monoclinic ordered Ba0.5Sr0.5Ge2Sb2 (No. 10) | r2SCAN+rVV10 | lowest zone-center optical phonon frequency (negative if imaginary): 40.31 1/cm